Calculated properties

diamond cubic silicon [Fd-3m, cubic], Se on a lattice site next to a F interstitial, charge +1, C1 symmetry, local vibrational mode: the only one, mainly a stretch of Si-F by r2SCAN → harmonic wavenumber 817 cm-1, harmonic wavenumber (64-site cell, one k-point) 824 cm-1, harmonic wavenumber (³⁰Si in place of ²⁸Si at a Si 1.62 Å from the defect's F) 807 cm-1
(110)Si/SiO2 structure, O atom (bonded to 2 Si at 1.62 Å with an angle of 149°; 1.6 Å from the defect's centre; 1.8 Å into the amorphous SiO2 from the interface) at a Si dangling bond (backed by two O and one Si) (charge 0; spin moment 1 μB; 1.4 Å into the amorphous SiO2 from the interface) in a stack by HSE06 (remark: one small model of the interface) → intrinsic-atomic-orbital (IAO) charge of O (ground state) -0.90 e
gaseous ZnMe(SiCl3), name: methyl(trichlorosilyl)zinc by binary-encounter-Bethe (BEB) theory on Hartree-Fock orbitals with an ωB97M-V threshold (remark: not checked against measurements) → total electron-impact ionization cross section at 10 eV 0.0776 Å², total electron-impact ionization cross section at 12 eV 0.427 Å², total electron-impact ionization cross section at 15 eV 2.12 Å², total electron-impact ionization cross section at 20 eV 6.37 Å², total electron-impact ionization cross section at 30 eV 12.0 Å², total electron-impact ionization cross section at 50 eV 16.6 Å²
a-In–Ga–Zn–O with cation ratio In:Ga:Zn = 3:1:1, O atom (bonded to 2 In, 1 Ga and 1 Zn; 2.73 Å from the defect) at an O vacancy holding one H (charge -1; as H on metal; the missing O was bonded to 2 In and 1 Zn; nearest metals In at 1.6 Å, In at 2.1 Å, In at 2.2 Å, Zn at 2.6 Å and Zn at 3.1 Å) by HSE06 on r²SCAN geometries (remark: such values missed their lab check; a learned potential made the glass; it may ionize in a larger cell; metals trap two of the electrons, and in HSE06 such forms are almost never as stable as charge +1) → quadrupole coupling C_Q of ¹⁷O -2.28 MHz